DFT results

r2SCAN+rVV10 predicts that Cd2 Hg1 Se4 Zn1 (Amm2) has a computed band gap of 0.5 eV.

BLYP gives Fe2 Pt3 (I4/mmm) a computed band gap of 0.0 eV.